At the SOGGA11 level, As_O (4-fold site) in orthorhombic Ca2SnO4 (Pbam, orthorhombic) (1 of 16 replaced) (remark: doubtful: it includes the strain energy of another functional's geometry) shows a substitution energy E_sub of 5.56 eV.

At the PBEsol level, a neutral Mo vacancy in WMoGe2Si2 (Amm2) (36-atom cell, from the pure elements) shows an E_form of 2.80 eV.